Pt8SiGe3 (No. 123) was studied in PBE, where its density of states within about 0.4 eV of the Fermi energy equals 0.277 states/eV per atom, its maximum phonon frequency at Γ (simulation cell) equals 338.6 cm-1 and its alloy formation enthalpy from the I4/mmm parent compounds Pt2Si and Pt2Ge equals 2.494 meV atom⁻¹.
Within AM05, MgSiO3 (C2/m) (remark: doubtful: it includes the strain energy of another functional's geometry) is found to have a ΔH_f of -2.74 eV/atom. Experiment gives MgSiO3 (phase not stated) a formation enthalpy of -1548 kJ/mol, or -3.2098 eV/atom (298 K).